Computed values

With DFT-r2SCAN, we obtain for dilute-limit Ni incorporation in Al₂Pd₅Y in I4/mmm (remark: it replaces Pd) an E_sol at the solubility limit of 0.29 eV and a volume change ΔV of -3.8 Å³ per solute atom.

With DFT-r2SCAN, we obtain for a dilute S solute in Nb5Se4 in I4/m (remark: it replaces Se) an E_sol at the solubility limit of 0.11 eV and a volume change ΔV of -2.9 Å³ per solute atom.

With DFT-r2SCAN, we obtain for a dilute boron substitutional on silicon (BSi) in chromium monosilicide in P2₁3 an E_sol at the solubility limit of 1.73 eV and a volume change ΔV of -6.2 Å³ per solute atom.

With DFT-r2SCAN, we obtain for a dilute Mn solute in SrNi2P2 in I4/mmm (remark: it replaces Ni) an E_sol at the solubility limit of 0.29 eV, a volume change ΔV of 2.9 Å³ per solute atom and an impurity moment μ_imp of 2.8 μB.

With DFT-r2SCAN, we obtain for dilute-limit Sb incorporation in C54 titanium disilicide (remark: it replaces Si) an E_sol at the solubility limit of 1.10 eV and a volume change ΔV of 9.8 Å³ per solute atom.

With DFT-r2SCAN, we obtain for dilute-limit Sn incorporation in Al₃Ni₂Y in P6/mmm (remark: it replaces Al) an E_sol at the solubility limit of 0.96 eV and a volume change ΔV of 7.2 Å³ per solute atom.

Calculations on a dilute P solute in ThSi2-type YSi2 in I41/amd with DFT-r2SCAN (remark: it replaces Si) yield an E_sol at the solubility limit of 1.57 eV, a volume change ΔV of 0.5 Å³ per solute atom and a strongest impurity–vacancy binding energy (vacancy on a neighbouring site) of 0.31 eV.

With DFT-r2SCAN, we obtain for dilute-limit Hf incorporation in CaCo₂Ge₂ in I4/mmm (remark: it replaces Ca) an E_sol at the solubility limit of 1.00 eV and a volume change ΔV of -11.0 Å³ per solute atom.

Calculations on dilute-limit Mn incorporation in β1-AlCu₃ in Fm3̄m with DFT-r2SCAN (remark: it replaces Cu) yield an E_sol at the solubility limit of 0.17 eV, a volume change ΔV of 3.5 Å³ per solute atom and an impurity moment μ_imp of 3.7 μB.

With r²SCAN+rVV10, we obtain for dilute-limit Nb incorporation in Bi₂CaMn in P4/nmm (remark: it replaces Mn) an E_sol at the solubility limit of 1.00 eV, a volume change ΔV of -2.9 Å³ per solute atom and an impurity moment μ_imp of 1.5 μB.

With DFT-r2SCAN, we obtain for dilute-limit Rh incorporation in Mg₇RuY₃ in P6₃/mmc (remark: it replaces Ru) an E_sol at the solubility limit of 0.07 eV and a volume change ΔV of 1.0 Å³ per solute atom.

With r²SCAN+rVV10, we obtain for dilute-limit Al incorporation in Pt₂Te₃ in R3̄m (remark: it replaces Te) an E_sol at the solubility limit of 1.61 eV and a volume change ΔV of 0.0 Å³ per solute atom.